GGA-PBEsol run on HoPO4, thin film exposing the (110) face, thickness ≈ 10 Å, S substituted for the outermost O finished: average distance from each atom to its closest neighbor = 1.752 angstrom, z_max − z_min of the atomic positions = 10.32 angstrom, minimum distance d_min from a substitution site to any atom in the rest of the slab = 2.015 angstrom
r2SCAN+D3(BJ) run on tetragonal TiMoCu (space group P4/nmm), (100) facet, 4.7-Å-thick slab finished: D(E) averaged from about 0.2 eV below to about 0.2 eV above EF = 0.882 states/eV per atom
HSE run on monoclinic Mg3Cd3S4Te2 (space group Cm), neutral Mg self-interstitial (Mg_i), supercell size: 36 atoms, reference: pure elements (remark: doubtful: it includes the strain energy of another functional's geometry) finished: E_f = 1.26 eV
r2SCAN+SOC run on TiZnIn2 (space group P4/mmm) finished: D(E) averaged from about 0.4 eV below to about 0.4 eV above EF = 0.353 states/eV per atom
HSE run on Sc2Ti2BiSb (space group I4mm) finished: D(E) averaged from about 0.4 eV below to about 0.4 eV above EF = 0.842 states/eV per atom
SOGGA run on In3Ga5As8 (space group Fmm2), Sn substituting for As (next to 4 Ga), 1 in 16 (remark: doubtful: it includes the strain energy of another functional's geometry) finished: energy of substitution = 1.23 eV
r²SCAN run on tetragonal CrCoPt2 (space group I4/mmm) (remark: not the ground state) finished: total magnetic moment per atom = 1.19 μB per atom
rev-vdW-DF2 run on PdTe2 (space group P-3m1), Ga substituting for Pd, 1 in 9 finished: D(E) averaged from about 0.4 eV below to about 0.4 eV above EF = 0.492 states/eV per atom
HSE run on tetragonal Ti2NbRu3 (space group P4/mmm) finished: bulk modulus K = 252 GPa
GGA-PBEsol run on Pt3Al (space group P4/mbm), V substituting for Pt (site 1 of 3), 1 in 24 (remark: doubtful: the cell's symmetry or starting geometry may have kept it from a lower structure) finished: energy of substitution = 0.14 eV
GGA-PBEsol run on Hf2ZrS4Se2, 2D sheet finished: computed largest gap near EF = 0.803 eV, computed energy gap between occupied and unoccupied states = 0.803 eV
r²SCAN run on rhombohedral Mg2Zn3S4Te (space group R3m), (11-20) facet, 7.9-Å-thick slab finished: ionisation energy = 5.91 eV
HSE06+D3 run on monoclinic ZrSn2S2Se4 (space group Cm), 2D sheet, layer count 1 finished: cleaving energy = 0.21 J/m2
r2SCAN+SOC run on tetragonal Sr8ZnBi5 (space group I-4), neutral Bi self-interstitial (Bi_i), 28-atom supercell (remark: doubtful: a label or description may not fit the structure that was computed) finished: D(E) averaged from about 0.4 eV below to about 0.4 eV above EF = 0.246 states/eV per atom
HSE run on BaIrRhCu (space group R3m), (11-20) surface, 4.3 Å film finished: total magnetic moment per atom = 0.39 μB per atom
PET-OMat-S (machine-learned potential) run on Ba3Zr2TaO9 (space group P-3m1), Hf substituting for Zr, 1 in 4 finished: energy of substitution = -0.30 eV
r²SCAN run on CaScSe2 (space group R-3m), (10-10) surface, 5.7 Å film finished: E_surf = 1.09 J/m2
LDA run on Mg2Zr3Pd3 (space group P63/mcm), neutral Zr-on-Mg antisite, 32-atom cell finished: D(E) averaged from about 0.4 eV below to about 0.4 eV above EF = 0.902 states/eV per atom
SOGGA run on trigonal Pt2Si (space group P31m) finished: D(E) averaged from about 0.4 eV below to about 0.4 eV above EF = 0.220 states/eV per atom
HSE run on orthorhombic TaNb2Mo3 (space group Cmmm), (010) facet, 6.9-Å-thick slab finished: computed band gap = 0.00 eV
LDA run on rhombohedral CdS (space group R3m), neutral S vacancy defect (VS) (site 3 of 4), 32-atom cell, Cd-rich growth conditions finished: E_f = 1.70 eV
r²SCAN run on orthorhombic RuCo4Ni3 (space group Pmm2), (110) facet, 8.1-Å-thick slab (remark: doubtful) finished: work function = 4.95 eV
r²SCAN run on CuZnBi, Se substituting for Bi in a sheet, 1 in 8 (remark: doubtful) finished: work function = 4.02 eV
GGA-PBEsol run on orthorhombic TaNb2Ge6 (space group C222), Ta-site Hf (HfTa), 1 out of 4 finished: energy of substitution = -0.69 eV